Calculated properties

Calculations on Sr4AsBr5 (C2/m) with mBEEF yield a formation energy per atom of -2.2 eV atom⁻¹.

With HSEsol, we obtain for C<sub>18</sub>H<sub>4</sub>Br<sub>4</sub>N<sub>4</sub>S<sub>4</sub> (P-1) (at 2 GPa) (remark: doubtful) a hole effective mass (harmonic mean over directions) of 1.315 m_0.

Calculations on HfZr4Ag (P4/mmm) with r2SCAN meta-GGA yield a B<sub>0</sub> of 98 GPa.

Calculations on SnGe5Se6 (P2/m) with PET-OMat-S (machine-learned potential) yield a B<sub>0</sub> of 54 GPa.

With GGA-PBEsol, we obtain for the tantalum aluminum nitride TaAlN (P4/nmm) a minimum optical phonon frequency ω<sub>min</sub> at the Γ point (imaginary modes negative) of 90.01 cm^-1.

Calculations on Ag3Zn2F7 (I4/mmm) (at 8 GPa) with LMBJ yield a computed band-gap energy of 4.1 eV.

With DFT-LDA, we obtain for the magnesium cobalt nickel boride MgCoNi<sub>2</sub>B (P4/mmm) a C44 of 74.43 GPa, a Hill-averaged Poisson ratio of 0.294, a speed of sound (longitudinal, polycrystalline) of 6.858 km s⁻¹, a transverse sound velocity v<sub>t</sub> of the polycrystalline aggregate of 3.703 km s⁻¹ and a Debye temperature (elastic) of 559.4 K.

With EAM (force field), we obtain for TaTiCo3Cu (R3m) a minimum optical phonon frequency ω<sub>min</sub> at the Γ point (imaginary modes negative) of 59.76 cm^-1.

Calculations on O<sub>2</sub>Si (P-3m1) with HSE06+BSE yield an extinction coefficient at 193 nm of 0.000.

Calculations on Ti<sub>3</sub>Co<sub>2</sub>Cu<sub>2</sub>Al intermetallic (Pmm2) with PET-OMat-S (machine-learned potential) yield a B<sub>0</sub> of 131 GPa.

Calculations on the iron cobalt platinum nitride FeCo<sub>2</sub>PtN (P4/mmm) (+2% biaxial strain in the (001) plane) with DFT-LDA yield a volume per atom of 11 Å3/atom.

Calculations on ZrCu<sub>4</sub>Ga intermetallic (F-43m) with PET-OMat-S (machine-learned potential) (remark: without LO-TO splitting) yield a highest phonon wavenumber at q = 0 (without LO–TO splitting) of 326 cm^-1.

Calculations on RhSn intermetallic (Pm-3m) with HSEsol yield a computed band-gap energy of 0.0 eV.

With BEEF-vdW, we obtain for Sc4IrNi2Zn (R-3m) a density of states N(E) averaged over approximately E<sub>F</sub> ± 0.2 eV of 0.648 states/eV per atom.

With HSE06 hybrid DFT, we obtain for MAX-phase InNZr<sub>2</sub> (+1% uniaxial strain along [0001]) a density of states N(E) averaged over approximately E<sub>F</sub> ± 0.2 eV of 0.339 states/eV per atom, a total energy per atom referenced to zero strain of 0.919 meV/atom and a uniaxial stress (tension positive) of 1.633 GPa.

With GGA-PBEsol, we obtain for CrRhPd6 (#123) ((110) biaxial strain, ε = -3%) (remark: doubtful) a net magnetization of 0.0 μB/atom.

Calculations on SrCaY4O8 (F-43m) with MS2 yield a computed band-gap energy of 4.3 eV.

With r2SCAN meta-GGA, we obtain for TlSe-type GaInSe<sub>2</sub> (+1.2% biaxial strain in the (001) plane) a strain along the (001) plane normal of -0.430 %.

Calculations on SrHgF4 (Cmcm) with GGA-PBEsol yield a volume per atom of 18 Å3/atom.

Calculations on Hg<sub>2</sub>SSn<sub>2</sub>Te<sub>3</sub> (Pmmm) (on the lattice of Pb2Sn2STe3) with HSE06 hybrid DFT yield a computed band-gap energy of 0.0 eV.

With r2SCAN+D3(BJ), we obtain for CS2 (P42/mnm) a formation energy per atom of 0.2 eV atom⁻¹.

With GGA-PBEsol, we obtain for LaYNi<sub>4</sub>Ga<sub>2</sub> intermetallic (P-6m2) an a-axis length of 4.125 angstrom, a lattice constant c of 9.093 angstrom, a ρ of 7.462 g/cc and a mean distance to the closest neighbouring atom of 2.512 angstrom.

With HSE06+D3(BJ), we obtain for Zr3S4Te2 (P3m1) (at 6 GPa) a density of states N(E) averaged over approximately E<sub>F</sub> ± 0.2 eV of 0.158 states/eV per atom.

With GGA-PBEsol, we obtain for AlCuO<sub>4</sub>Si (I-4) a formation energy per atom of -2.3 eV atom⁻¹.